First-principles data

N12-SX run on NbAg6SbSe6Te2 in R3m finished: theoretical band gap = 1.48 eV
r2SCAN+D3(BJ)-ATM run on AcLi2BS4 in I-42m, (100) facet, 15.8 Å thick finished: surface energy = 0.94 J/m^2
PBEsol+DMFT run on tetragonal InAgS2, chromium-on-indium substitution (Cr_In), 1 out of 10 finished: largest lasting magnetic moment of any d shell in the paramagnetic regime = 3.242 μB, maximum instantaneous local moment of a d shell = 3.446 μB
BEEF-vdW run on Pd4Ti in I4/m, neutral titanium on the palladium site (Ti_Pd), Pd-rich limit, 30-atom supercell (remark: doubtful: it includes the strain energy of another functional's geometry) finished: formation enthalpy = 1.36 eV